- monoclinic tin sulfide (Sn3S4) (C2/m): r²SCAN+rVV10 bulk modulus B0 40 GPa
- orthorhombic K2CmF6 (Immm): r²SCAN ΔEf -3.4 eV/atom